Calculated properties

Within DFT-r2SCAN, Al on La's site in cubic La2O3 [Ia-3] (on the 24d site with 6 O neighbours at a mean 2.45 Å) is found to have a Bader charge of the Al atom (defect charge +2) of 2.56 e, a Bader charge of the Al atom (defect charge 0) of 2.55 e, a Bader charge of the Al atom (defect charge -1) of 2.55 e and a Bader charge of the Al atom (defect charge -2) of 1.54 e.
The band of the antisymmetric Si-Cl stretch of Cl bonded to Si (3 modes per cell) at the reacting site before the step O-H* + O-Si(SiCl3)Cl2* → (O)2Si(SiCl3)Cl* + HCl (earlier: Si2Cl6 binds at O-H and loses Cl as HCl; SiCl3 = trichlorosilyl) on amorphous InGaZnO4 slab bearing 6.9 OH per square nanometer of surface (1.2 nm² per periodic cell) was studied in rev-vdW-DF2 (remark: not checked against measurements; one small patch, and a learned potential made the glass), where its infrared intensity (per cell, field normal to the surface) equals 100 km/mol.
An N atom (in a molecule with no bond to the surface; bonded to 2 H and N; accepting an H bond from O) of intact adsorbed tBuNHNH2 on α-cristobalite SiO2 (101) with silanol number αOH = 4.9 nm⁻² (single silanols) (adsorbate coverage of 0.61 per nm²) was studied in r2SCAN ΔSCF on r2SCAN+rVV10 geometries (remark: its lab check passed, but had no case like this), where its core-level N 1s binding energy (from the vacuum level of the adsorbate-free surface, calibrated to one measured line) equals 406.18 eV.
Within HSE06-D3(BJ)//r2SCAN+rVV10, the etch step (*N)2(*NH)SiH + H2O(g) → (*N)2(*NH)Si(OH) + H2(g) (H2O replacing H) on (0001) β-Si3N4 bearing 6.0 Si-H bonds and 6.0 NH groups per nm² (A_cell = 1.50 nm²) is found to have a calculated gap of the thin slab with its surface states (before the step) of 4.91 eV, a highest occupied level of the slab (before the step, relative to vacuum) of -5.74 eV, a lowest unoccupied level of the slab (before the step, relative to vacuum) of -0.83 eV, a calculated gap of the thin slab with its surface states (at the transition state) of 4.96 eV, a calculated gap of the thin slab with its surface states (after the step, with any gaseous product gone) of 4.83 eV and a highest occupied level of the slab (after the step, with any gaseous product gone, relative to vacuum) of -5.61 eV.
the gas-phase dissociative ionization e⁻ + c-C4H3F5 → C4H2F5 (SMILES FC1[CH]C(F)(F)C1(F)F) + H⁺ + 2 e⁻ (parent molecule: 1,1,2,2,3-pentafluorocyclobutane) was studied in CCSD(T)//ωB97X-D3(BJ), where its thermochemical threshold energy at 0 K equals 18.02 eV.
Within HISS, interstitial O near the interface of amorphous ZrO2 on amorphous Al2O3 (0.9 Å into the amorphous Al2O3 from interface 1, bonded to 2 Al + 1 Zr at charge +2, bonded to 3 Al at charge -2, Fermi level at the VBM of amorphous ZrO2, against O2 molecules) (remark: one site in one model; not converged with the cell's size; its depth differs with its charge; not checked against measurements) is found to have a formation energy (charge -2) of 5.51 eV.
wz-AlN alloyed with P at an anion fraction of 4.17% (homogeneous ferroelectric switching via the layered hexagonal (h-BN-like) state, Al48P2N46 supercell, zero external stress) was studied in DFT-r2SCAN (remark: the same calculation in r2SCAN+rVV10 missed its lab check; real films switch at far lower fields), where its intrinsic coercive field from the path's steepest slope (forward) equals 37.4 MV/cm and its intrinsic coercive field from the path's steepest slope (backward) equals 37.4 MV/cm.
An Al–H defect pair (Al_Zr–H_i) in hafnium zirconate [Pc, monoclinic] (polar orthorhombic phase, Hf and Zr in alternate (001) planes, charge -1, spin 1/2, about C1 symmetry, nucleus: Hf with 7 O at 2.06 to 2.24 Å, 3.45 Å from the atom with the most spin) was studied in PBEsol on HSE06 geometries (remark: hardly checked against measurements for such a metal; this charge is never the stable one; the isotropic part lacks core polarization), where its isotropic ¹⁷⁷Hf hyperfine coupling a equals 30.1 MHz and its axial ¹⁷⁷Hf hyperfine coupling b (A∥ = a + 2b) equals -0.87 MHz.
the third transition state in the aqueous cleavage of the Ge-Ge bond of GeH2(GeH3)-GeH3 (a cluster model of germanium) by F⁻ (4 further explicit waters, etchant at 1 mol/L, direct path with no adduct; at this point: H transfer) was studied in B3LYP-D4/C-PCM, where its Ge-Ge distance (bond to the leaving group) equals 4.391 Å and its magnitude of the imaginary frequency equals 1391 cm-1.
Hf-doped rutile GeO2 (P42/mnm) with 4.17% of the Ge sites substituted (1.5×10²¹ cm⁻³) (non-SOC calculation, ordered array of neutral impurities, host at its undoped r2SCAN lattice constants) was studied in TASK on r2SCAN geometries (remark: not checked against measurements), where its band velocity relative to the undoped band's (corrected for the array's band folding, conduction band, at the level that one electron per dopant would reach) equals 0.94, its spectral weight kept by the unfolded band (conduction band, at the level that one electron per dopant would reach) equals 94 %, its share of the band on Hf (conduction band, at the level that one electron per dopant would reach) equals 0.8 % and its share of the band on the replaced atom before doping (conduction band, at the level that one electron per dopant would reach) equals 2.4 %.
Within DFT-HSE06, a Ti–Zn defect pair (Ti_Al–Zn_Al) in wurtzite aluminium nitride [P63mc, hexagonal] (charge +1, spin 1/2, about Cs symmetry, nucleus: N with 3 Al at 1.90 to 1.91 Å and 1 Zn at 2.21 Å, with the most spin) is found to have a net p spin on the atom (in its PAW sphere) of 0.403 electrons.
Within LC-ωPBE-D3(BJ)/SMD//B3LYP-D4, hydrolysis of the Mo–O bond in the MoO3 cluster model MoO2(OH)-OMoO2OH by H2O in aqueous solution (microsolvated by 6 additional waters, hydrolysis in pure water) (remark: this method missed its lab check; the change with temperature is unreliable; the metal has fewer neighbors than in many solids, so may react far more easily than its film; the metal may hold too few waters; ωB97M-V's barriers on metals are below measured ones; forms with a further bridge, which can be much lower, were left out) is found to have a log10 of the Eyring rate per bond in s⁻¹ (80 °C, in pure water) of 4.7 and a log10 of the Eyring rate per bond in s⁻¹ (160 °C, in pure water) of 6.1.